Task: estimate the PBE result for Pt substituting for Ni in Fe3Co2Ni (P4/mmm) (11.1% Pt).
Answer: electronic density of states near the Fermi level (within about 0.4 eV) 0.915 states/eV per atom, spin polarization ratio near the Fermi energy -66.77 %, net spin magnetisation per cell 113.3 Bohr magnetons and maximum site-projected spin moment 2.832 Bohr magnetons

Q: What does LDA give for P_As in InGaAsSb (R3m) (at a (0001) biaxial strain of +1.5% (ordered structure's axes), site fraction 1/7)?
A: The electronic density of states near the Fermi level (within about 0.4 eV) is 0.119 states/eV per atom.

Q: What does PBEsol give for Zn substituting for Al in ThAl2 (Fd-3m) (1 in 16)?
A: The electronic density of states near the Fermi level (within about 0.4 eV) is 0.843 states/eV per atom.

Q: What does PBEsol give for Al2NAs (P-4m2)?
A: The electronic density of states near the Fermi level (within about 0.4 eV) is 0.207 states/eV per atom.

Task: estimate the LAK result for TaSiC2 (R3m).
Answer: electronic density of states near the Fermi level (within about 0.4 eV) 0.303 states/eV per atom

Task: estimate the PW91 result for Va_Ge⁰ (site 1 of 2) in SnSi3C2Ge2 (P3m1) (32 atoms per supercell) (remark: doubtful).
Answer: electronic density of states near the Fermi level (within about 0.4 eV) 0.177 states/eV per atom

Q: What does PBE give for BaSrCoMnO5 (Pmmm)?
A: The electronic density of states near the Fermi level (within about 0.4 eV) is 0.444 states/eV per atom, the spin polarization ratio near the Fermi energy is -56.83 %, the maximum site-projected spin moment is 3.095 Bohr magnetons and the mixing energy relative to Sr2CoMnO5 and Ba2CoMnO5 in the P4/mmm structure is 6.851 meV atom⁻¹.

Task: estimate the r2SCAN result for Hf_Ta in Ta2WRu (P4/mmm) (1/16 substitution).
Answer: electronic density of states near the Fermi level (within about 0.4 eV) 0.454 states/eV per atom

Task: estimate the LDA result for Si_Sb (site 2 of 2) in Ge3Sb2Se6 (R3m) (16.7% Si substitution).
Answer: electronic density of states near the Fermi level (within about 0.4 eV) 0.148 states/eV per atom

Q: What does PBEsol give for SiGe5C2 (P-42m)?
A: The electronic density of states near the Fermi level (within about 0.4 eV) is 0.114 states/eV per atom and the mixing energy relative to Si3Ge5 and Ge5C3 in the P-43m structure is 114.7 meV atom⁻¹.

Task: estimate the PBEsol result for RuPt (P4/mmm).
Answer: electronic density of states near the Fermi level (within about 0.4 eV) 1.311 states/eV per atom, ħω_p (directional average) 8.871 eV, Drude plasma frequency for light polarized in the basal plane 8.627 eV, c-axis Drude plasma frequency 9.338 eV, bulk resistivity × MFP, directional mean 3.765 10⁻¹⁶ Ω m² and in-plane ρ0 × λ (⊥ c) 3.966 10⁻¹⁶ Ω m²

Q: What does LDA give for Va_Pt⁰ in BaPtP (P2_13) (24 atoms per supercell)?
A: The electronic density of states near the Fermi level (within about 0.4 eV) is 0.399 states/eV per atom.